Calculated properties

According to LDA, SnMoS4 in P2/m has a V/N of 19 Å³/atom.
According to PET-MAD-S 1.6+D3(BJ) (machine-learned potential), GaScAl2O6 in R3 (biaxially strained by -0.75% in the (0001) plane) has a V/N of 9 Å³/atom.
According to optB88-vdW, B2NAs in P-6m2 has a V/N of 14 Å³/atom.
According to LDA, In2Ga2SeTe3 in Fmm2 (biaxially strained by -1.5% in the (001) plane) has a V/N of 26 Å³/atom.